tetragonal Ni6AlAs [P4/mmm] was studied in PET-OMat-S (machine-learned potential), where its lowest optical phonon at the zone centre (negative if imaginary) equals 131.1 cm⁻¹.